The (11$\bar{2}$0) facet of rhombohedral beryllium mercury sulfide (BeHgS$_{2}$) [R3m] (9.3 Å film) was studied in HSE12, where its EA equals 3.6 eV. Within DFT (LDA), the (110) facet of tetragonal Sr$_{2}$AgZn intermetallic [P4/mmm] (8.2 Å film) is found to have a computed energy gap of 0.0 eV.